Calculated properties

Ge(110), with one H on each top Ge atom, etch step (*Ge)(*GeH)2Ge• + C2F6(g) → (*Ge)(*GeH)2GeF + CF3(CF2)(g) (the dangling bond taking F from C2F6), 1.36 nm² cell
functional: r2SCAN+rVV10
Ge-F distance at the transition state (a bond that the reaction forms): 2.12 Å
fluorine–carbon separation in the transition state for the bond that breaks: 1.76 Å
lower bound on the imaginary frequency of the transition state: 605 cm^-1